DFT results

r2SCAN meta-GGA predicts that interstitial Cl diffusion in vanadium aluminum carbide (V2AlC) (P6_3/mmc, #194) (highest saddle for in-plane diffusion in (001), Cl coordinated by 3 V, 3 Al and 1 C) has a shortest Cl-V distance of 2.16 Å, a shortest Cl-Al distance of 2.22 Å, a shortest Cl-C distance of 2.66 Å, a distance of Cl from the nearest ideal Al site of 1.73 Å and a length of Cl's hop of 1.81 Å. r2SCAN meta-GGA predicts that the bound vacancy–chlorine pair in vanadium (V) (Im-3m, #229) (nearest neighbors of Cl: 10 V) (remark: run without spin, though r2SCAN would give the crystal moments) has a shortest Cl-V distance of 2.29 Å and a distance of Cl from the nearest ideal V site (a vacated one) of 0.55 Å.